First-principles data

compound, symmetry, theory, result
RbAuBrCl2, C2/m, r²SCAN+rVV10, energy separation ΔE to the next valence band 0.45 eV
Tl₃LaPu₂Te₆, "C2/m, no. 12", r²SCAN+rVV10, ΔH_f -1.14 eV/atom
KAsSe₂, "Cc, no. 9", r²SCAN+rVV10, distance between the nearest arsenic and selenium atoms 2.30 angstrom; distance between the nearest potassium and selenium atoms 3.18 angstrom
MgNi6Ge6, P6/mmm, r²SCAN, ⟨V_Bader⟩(Mg) 5.7 Å3; ⟨V_Bader⟩(Ni) 11.7 Å3; ⟨V_Bader⟩(Ge) 16.0 Å3
SrCl₂F₈, "I422, no. 97", r²SCAN, electric field gradient V_zz at Sr 2.46 ×10²¹ V/m²; EFG asymmetry (Sr) 0.00; absolute value of eQV_zz/h at the strontium nucleus 18.2 MHz; highest-frequency Sr NQR line 3.03 MHz; electric field gradient V_zz at Cl -78.2 ×10²¹ V/m²; EFG asymmetry (Cl) 0.00
Zn₂Mn(PO₄)₂, "P2₁/c, no. 14", r²SCAN+U, electric field gradient V_zz at Zn 5.26 ×10²¹ V/m²; EFG asymmetry (Zn) 0.49; absolute value of eQV_zz/h at the zinc nucleus 15.5 MHz; highest-frequency Zn NQR line 4.46 MHz; electric field gradient V_zz at Mn -5.26 ×10²¹ V/m²; EFG asymmetry (Mn) 0.39
Sr₄NiRh₂C₅, "C2/m, no. 12", r²SCAN, "abs. cross section per particle volume (small sphere in water, 400–700 nm) 19 μm²/μm³; abs. cross section per particle volume (small sphere in water, 700–1350 nm) 7.9 μm²/μm³"
Tl₃CuO₂, "Pnnm, no. 58", r²SCAN+rVV10, effective electron mass in the c direction 0.26 m0; electron effective mass along a 0.31 m0; electron effective mass along b 0.68 m0
C₁₀H₁₃NOS, "P-1, no. 2", r²SCAN+rVV10 shifted to the HSE06 gap, "lowest photon energy with direct absorption coefficient α_dir ≥ 1 μm⁻¹ 4.02 eV; calculated absorption edge offset above E_g 0.08 eV; lowest photon energy with direct absorption coefficient α_dir ≥ 10 μm⁻¹ 4.02 eV; 589 nm absorption coefficient due to k-conserving transitions 0.00 per μm; ideal solar cell efficiency η (thickness L = 0.5 μm, direct absorption) 0.0 %"
Sr₂GdRuO₆, "C2/m, no. 12", r²SCAN shifted to the HSE06 gap, "refractive index (589 nm, 24° from c) 2.37; refractive index n at 19° from [010] (λ = 589 nm) 2.38; refractive index n at 51° from [100] (λ = 589 nm) 2.39"
SrNiCuSi₂, "I-4m2, no. 119", r²SCAN, 3d orbital population per Ni atom (occupied states) 8.9; occupied Ni 3d band center relative to the Fermi level -1.96 eV; 3d orbital population per Cu atom (occupied states) 9.7; occupied Cu 3d band center relative to the Fermi level -3.69 eV; 3p orbital population per Si atom (occupied states) 3.4; occupied Si 3p band center relative to the Fermi level -2.99 eV
FrGdHgSe₃, "Cmcm, no. 63", r²SCAN+rVV10, mean net atomic charge of Fr from Bader analysis 0.82 e; mean net atomic charge of Gd from Bader analysis 1.87 e; mean net atomic charge of Hg from Bader analysis 0.24 e; mean net atomic charge of Se from Bader analysis -0.98 e
Hf₂Rh₉Sn, "P4/mmm, no. 123", r²SCAN, shear modulus of elasticity 111 GPa; Young's modulus 287 GPa; lateral contraction ratio ν 0.29; density 12.9 g/cc; bulk modulus −V(∂P/∂V) 233 GPa; universal elastic anisotropy (A_U) 0.57
BaAu₄In₂, "I4/mmm, no. 139", r²SCAN, electric field gradient V_zz at Ba -1.98 ×10²¹ V/m²; EFG asymmetry (Ba) 0.00; absolute value of eQV_zz/h at the barium nucleus 11.3 MHz; highest-frequency Ba NQR line 5.65 MHz; electric field gradient V_zz at In 0.77 ×10²¹ V/m²; EFG asymmetry (In) 0.00
CuGaTiTe₃, "P2₁/m, no. 11", r²SCAN+rVV10, absolute value of eQV_zz/h at the gallium nucleus 14.6 MHz; highest-frequency Ga NQR line 7.94 MHz; electric field gradient V_zz at Ti -1.91 ×10²¹ V/m²; EFG asymmetry (Ti) 0.22; absolute value of eQV_zz/h at the titanium nucleus 11.4 MHz; highest-frequency Ti NQR line 2.43 MHz
Ge₃As₂Se₆, "R-3m, no. 166", HSE, calculated energy band gap 0.57 eV